{"formula": "Cd4Hg3S6Se", "sg": "P1", "case": "Sb replacing S (site 6 of 6), 1 of 12 replaced", "xc": "r2SCANh", "remark": "doubtful", "net spin magnetization integrated over the cell [Bohr magnetons]": 0.500, "maximum local spin moment [Bohr magnetons]": 0.169}
{"formula": "WMoIrRh", "sg": "Pmmm", "case": "Mn replacing Rh, 1 of 8 replaced", "xc": "r2SCAN", "DOS near EF (about ±0.4 eV) [states/eV per atom]": 0.555, "spin polarization near the Fermi level [%]": -7.53, "net spin magnetization integrated over the cell [Bohr magnetons]": 2.583, "maximum local spin moment [Bohr magnetons]": 3.029}
{"formula": "Y4CuZn2Ga", "sg": "R-3m", "xc": "MACE-MPA-0 (machine-learned potential)", "remark": "without LO-TO splitting", "highest phonon wavenumber at q = 0 (without LO–TO splitting) [cm^-1]": 138}
{"formula": "sudovikovite (platinum(IV) selenide)", "case": "Li replacing Pt, 1 of 9 replaced", "xc": "optPBE-vdW", "substitutional energy [eV]": 0.1}
{"formula": "MgTi2C", "sg": "R-3m", "case": "N substituting for C, 1 in 7", "xc": "optB88-vdW", "DOS near EF (about ±0.4 eV) [states/eV per atom]": 0.626}
{"formula": "Ru5Co", "sg": "P-3m1", "xc": "r2SCAN-L", "DOS near EF (about ±0.4 eV) [states/eV per atom]": 0.920, "spin polarization near the Fermi level [%]": -6.06, "maximum local spin moment [Bohr magnetons]": 1.295}
{"formula": "Ta4Co3IrGe4", "sg": "R3m", "xc": "HSE06", "calculated energy band gap [eV]": 0.0}
{"formula": "SrRhGa6", "sg": "P4/mmm", "case": "neutral missing Rh atom, 32-atom supercell, referenced to the pure elements", "xc": "OFR2", "remark": "doubtful: it includes the strain energy of another functional's geometry", "formation energy E_f [eV]": 2.3}